Simulation summary

Within HSE06 ΔSCF on r2SCAN+rVV10 geometries, a surface O atom (bonded to 2 H and Hf; donating an H bond to F, donating an H bond to O; 1.2 Å below the adsorbate-free surface's top heavy atom) beside intact adsorbed BF3 on amorphous HfO2 surface at a coverage of 6.7 OH per nm² (coverage 0.84 × 10¹⁴ cm⁻²) (remark: its lab check passed, but had no case like this; one small patch, and a learned potential made the glass; a bond of the surface opens) is found to have an EB(O 1s) (adsorbate-free surface E_vac = 0, calibrated to one experimental line) of 537.90 eV and a ΔEB(O 1s) relative to the substrate line of 3.55 eV.
An O atom (in C5MoO5; bonded to C) of the adsorbed product of the step Mo(CO)6 → Mo(CO)5* + CO on OH-terminated α-cristobalite SiO2(101) bearing 4.9 single Si–OH groups per square nanometer (coverage 0.61 × 10¹⁴ cm⁻²) was studied in HSE06 ΔSCF on r2SCAN+rVV10 geometries (remark: its lab check passed, but had no case like this; the product may have lower forms), where its EB(O 1s) (adsorbate-free surface E_vac = 0, calibrated to one experimental line) equals 537.97 eV and its ΔEB(O 1s) relative to the substrate line equals 0.02 eV.